{"compound": "gas-phase protolysis Ru(C2H5)Cp(CO)2 + CH3OH → Ru(C2H5)(CH3O)(CO)2 + CpH", "method": "transition-state theory with Eckart tunneling on PBE0-D3(BJ)//ωB97X-D3(BJ)", "remark": "the same calculation in ωB97M-V missed its lab check on rates; part of the path wasn't followed, so the barrier may be higher", "log10 rate constant (cm3 molecule-1 s-1, 100 °C, high-P limit)": -32.8, "log10 rate constant (cm3 molecule-1 s-1, 200 °C, high-P limit)": -29.0, "log10 rate constant (cm3 molecule-1 s-1, 300 °C, high-P limit)": -26.5, "log10 rate constant (cm3 molecule-1 s-1, 400 °C, high-P limit)": -24.7}
{"compound": "reaction SiCl(CH3)3(g) + Si2H6(g) → CH3SiCl(CH3)SiH3(g) + SiH3CH3(g)", "method": "transition-state theory with Eckart tunneling on ωB97M-V//ωB97X-D3(BJ)", "remark": "not checked against measurements", "log10 rate constant (cm3 molecule-1 s-1, 100 °C, high-P limit)": -62.8, "log10 rate constant (cm3 molecule-1 s-1, 200 °C, high-P limit)": -52.8, "log10 rate constant (cm3 molecule-1 s-1, 300 °C, high-P limit)": -46.3, "log10 rate constant (cm3 molecule-1 s-1, 400 °C, high-P limit)": -41.6}
{"compound": "vapor-phase oxidative addition (OA) step MoI4 + HCl → MoHClI4", "method": "transition-state theory with Eckart tunneling on CCSD(T)//ωB97X-D3(BJ)", "remark": "the same calculation in ωB97M-V missed its lab check on rates; needs a change of spin, so may be far slower; may be far slower at low pressure; a path in another spin may be far faster; its basis overbinds saddles with such heavy atoms, so the barrier is probably too low", "log10 of the high-pressure-limit rate constant (cm³ molecule⁻¹ s⁻¹) for the singlet pathway at 100 °C": -29.4, "log10 of the high-pressure-limit rate constant (cm³ molecule⁻¹ s⁻¹) for the singlet pathway at 200 °C": -25.9, "log10 of the high-pressure-limit rate constant (cm³ molecule⁻¹ s⁻¹) for the singlet pathway at 300 °C": -23.6, "log10 of the high-pressure-limit rate constant (cm³ molecule⁻¹ s⁻¹) for the singlet pathway at 400 °C": -22.0}
{"compound": "gas-phase addition pathway from VOCl3 + CH3OH to V(CH3O)(OH)Cl3", "method": "transition-state theory with Eckart tunneling on ωB97M-V//ωB97X-D3(BJ)", "remark": "not checked against measurements; may be far slower at low pressure", "log10 rate constant (cm3 molecule-1 s-1, 100 °C, high-P limit)": -31.8, "log10 rate constant (cm3 molecule-1 s-1, 200 °C, high-P limit)": -28.2, "log10 rate constant (cm3 molecule-1 s-1, 300 °C, high-P limit)": -25.8, "log10 rate constant (cm3 molecule-1 s-1, 400 °C, high-P limit)": -24.0}
{"compound": "gas-phase reaction CH3CH2OH + SiCl(OSiH3)3 → HCl + Si(OSiH3)3(OCH2CH3)", "system": "second reactant: a molecular model of a chloride; surface modeled: silica", "method": "transition-state theory with Eckart tunneling on ωB97M-V//ωB97X-D3(BJ)", "remark": "not checked against measurements", "log10 rate constant (cm3 molecule-1 s-1, 100 °C, high-P limit)": -23.7, "log10 rate constant (cm3 molecule-1 s-1, 200 °C, high-P limit)": -22.3, "log10 rate constant (cm3 molecule-1 s-1, 300 °C, high-P limit)": -21.3, "log10 rate constant (cm3 molecule-1 s-1, 400 °C, high-P limit)": -20.5}
{"compound": "the gas-phase abstraction Ga(CH3)3 + CH3 → Ga(CH2)(CH3)2 + CH4", "method": "transition-state theory with Eckart tunneling on r2SCAN-D4//ωB97X-D3(BJ)", "log10 rate constant (cm3 molecule-1 s-1, 100 °C, high-P limit)": -16.1, "log10 rate constant (cm3 molecule-1 s-1, 200 °C, high-P limit)": -15.4, "log10 rate constant (cm3 molecule-1 s-1, 300 °C, high-P limit)": -14.8, "log10 rate constant (cm3 molecule-1 s-1, 400 °C, high-P limit)": -14.4}
{"compound": "reaction TiCl4(g) + SiHCl3(g) → Ti(SiCl3)Cl3(g) + HCl(g)", "method": "transition-state theory with Eckart tunneling on r2SCAN-D4//ωB97X-D3(BJ)", "remark": "not checked against measurements", "log10 rate constant (cm3 molecule-1 s-1, 100 °C, high-P limit)": -40.6, "log10 rate constant (cm3 molecule-1 s-1, 200 °C, high-P limit)": -35.0, "log10 rate constant (cm3 molecule-1 s-1, 300 °C, high-P limit)": -31.3, "log10 rate constant (cm3 molecule-1 s-1, 400 °C, high-P limit)": -28.7}
{"compound": "the gas-phase silylation Nb(CH3)3Cl2 + SiH4 → Nb(SiH3)(CH3)2Cl2 + CH4", "method": "transition-state theory with Eckart tunneling on PBE0-D3(BJ)//ωB97X-D3(BJ)", "remark": "not checked against measurements", "log10 rate constant (cm3 molecule-1 s-1, 100 °C, high-P limit)": -26.9, "log10 rate constant (cm3 molecule-1 s-1, 200 °C, high-P limit)": -24.1, "log10 rate constant (cm3 molecule-1 s-1, 300 °C, high-P limit)": -22.2, "log10 rate constant (cm3 molecule-1 s-1, 400 °C, high-P limit)": -20.9}
{"compound": "gas-phase reaction Hf(CH3)2Cp2 + SiH3OH → Hf(OSiH3)(CH3)2Cp + CpH", "system": "second reactant: a molecular model of a lone silanol, in its smallest model; surface modeled: silica", "method": "transition-state theory with Eckart tunneling on PW6B95-D3(BJ)//ωB97X-D3(BJ)", "remark": "not checked against measurements; part of the path wasn't followed, so the barrier may be higher", "log10 rate constant (cm3 molecule-1 s-1, 100 °C, high-P limit)": -25.5, "log10 rate constant (cm3 molecule-1 s-1, 200 °C, high-P limit)": -23.4, "log10 rate constant (cm3 molecule-1 s-1, 300 °C, high-P limit)": -21.9, "log10 rate constant (cm3 molecule-1 s-1, 400 °C, high-P limit)": -20.9}
{"compound": "gas-phase ligand-exchange reaction TaF5 + SiCl4 → TaClF4 + SiCl3F", "method": "transition-state theory with Eckart tunneling on ωB97M-V//ωB97X-D3(BJ)", "remark": "not checked against measurements", "log10 rate constant (cm3 molecule-1 s-1, 100 °C, high-P limit)": -21.9, "log10 rate constant (cm3 molecule-1 s-1, 200 °C, high-P limit)": -20.4, "log10 rate constant (cm3 molecule-1 s-1, 300 °C, high-P limit)": -19.3, "log10 rate constant (cm3 molecule-1 s-1, 400 °C, high-P limit)": -18.6}
{"compound": "vapor-phase oxidative addition (OA) step RhCl(CO) + SiH2Cl2 → Rh(SiH2Cl)Cl2(CO)", "method": "transition-state theory with Eckart tunneling on PBE0-D3(BJ)//ωB97X-D3(BJ)", "remark": "the same calculation in ωB97M-V missed its lab check on rates; a lower saddle may exist; needs a change of spin, so may be far slower; overstated, as the saddle lies below the reactants; may be far slower at low pressure", "log10 of the high-pressure-limit rate constant (cm³ molecule⁻¹ s⁻¹) for the singlet pathway at 100 °C": -11.5, "log10 of the high-pressure-limit rate constant (cm³ molecule⁻¹ s⁻¹) for the singlet pathway at 200 °C": -12.1, "log10 of the high-pressure-limit rate constant (cm³ molecule⁻¹ s⁻¹) for the singlet pathway at 300 °C": -12.5, "log10 of the high-pressure-limit rate constant (cm³ molecule⁻¹ s⁻¹) for the singlet pathway at 400 °C": -12.8}
{"compound": "gas-phase reaction Hf(CH3)2Cp2 + C6H5OH → Hf(OC6H5)(CH3)Cp2 + CH4", "system": "second reactant: a molecular model of a phenolic hydroxyl; surface modeled: an oxidised carbon mask, or a resist", "method": "transition-state theory with Eckart tunneling on ωB97M-V//ωB97X-D3(BJ)", "remark": "not checked against measurements", "log10 rate constant (cm3 molecule-1 s-1, 100 °C, high-P limit)": -20.4, "log10 rate constant (cm3 molecule-1 s-1, 200 °C, high-P limit)": -19.8, "log10 rate constant (cm3 molecule-1 s-1, 300 °C, high-P limit)": -19.3, "log10 rate constant (cm3 molecule-1 s-1, 400 °C, high-P limit)": -19.0}
{"compound": "gas-phase ligand exchange Ru(EtCp)(dmpd) + AlH3 → RuH(dmpd) + AlH2(EtCp)", "system": "dmpd: 2,4-dimethylpentadienyl", "method": "transition-state theory with Eckart tunneling on PW6B95-D3(BJ)//ωB97X-D3(BJ)", "remark": "not checked against measurements; in ωB97M-V at 300 °C it's limited by the products' separation, so only an upper bound; one step's saddle wasn't found in DFT", "log10 rate constant (cm3 molecule-1 s-1, 100 °C, high-P limit)": -35.3, "log10 rate constant (cm3 molecule-1 s-1, 200 °C, high-P limit)": -29.1, "log10 rate constant (cm3 molecule-1 s-1, 300 °C, high-P limit)": -25.1, "log10 rate constant (cm3 molecule-1 s-1, 400 °C, high-P limit)": -22.3}
{"compound": "insertion reaction SiF4 + SiH2 → SiH2FSiF3 in the gas phase", "method": "transition-state theory with Eckart tunneling on CCSD(T)//ωB97X-D3(BJ)", "remark": "the same calculation in ωB97M-V missed its lab check on rates; may be far slower at low pressure", "log10 rate constant (cm3 molecule-1 s-1, 100 °C, high-P limit)": -17.3, "log10 rate constant (cm3 molecule-1 s-1, 200 °C, high-P limit)": -16.3, "log10 rate constant (cm3 molecule-1 s-1, 300 °C, high-P limit)": -15.6, "log10 rate constant (cm3 molecule-1 s-1, 400 °C, high-P limit)": -15.1}
{"compound": "the gas-phase reaction Mo(CO)5 + Si(OH)2(OSiH3)2 → MoH(OSi(OH)(OSiH3)2)(CO)5", "system": "second reactant: a molecular model of a geminal silanol; surface modeled: silica", "method": "transition-state theory with Eckart tunneling on ωB97M-V//ωB97X-D3(BJ)", "remark": "not checked against measurements", "log10 rate constant (cm3 molecule-1 s-1, 100 °C, high-P limit)": -24.6, "log10 rate constant (cm3 molecule-1 s-1, 200 °C, high-P limit)": -22.9, "log10 rate constant (cm3 molecule-1 s-1, 300 °C, high-P limit)": -21.7, "log10 rate constant (cm3 molecule-1 s-1, 400 °C, high-P limit)": -20.9}
{"compound": "gas-phase ligand-exchange reaction MoOCl3 + Si2H6 → MoH(O)Cl2 + SiH3SiH2Cl", "method": "transition-state theory with Eckart tunneling on ωB97M-V//ωB97X-D3(BJ)", "remark": "not checked against measurements", "log10 rate constant (cm3 molecule-1 s-1, 100 °C, high-P limit)": -22.7, "log10 rate constant (cm3 molecule-1 s-1, 200 °C, high-P limit)": -21.0, "log10 rate constant (cm3 molecule-1 s-1, 300 °C, high-P limit)": -19.9, "log10 rate constant (cm3 molecule-1 s-1, 400 °C, high-P limit)": -19.1}